Simulation summary

At the DFT-PBEsol level, Nb₃Co₃Ge₂Si (space group P-62m) (-3% isotropic strain within the (10-10) plane) shows an average volume per atom of 13.1 Å3/atom.
According to rigid-ion Morse (force field), ZrGeO4 (space group Cmmm) has a Hill-averaged shear modulus G_H of 135.3 GPa, a modulus of elasticity (Hill average) of 348.6 GPa, a Poisson's ratio ν_H in the Hill approximation of 0.288, a polycrystalline longitudinal elastic wave velocity v_l of 8.932 km s⁻¹, a shear sound speed (polycrystalline) of 4.870 km s⁻¹ and a Debye temperature from elastic constants of 725.9 K.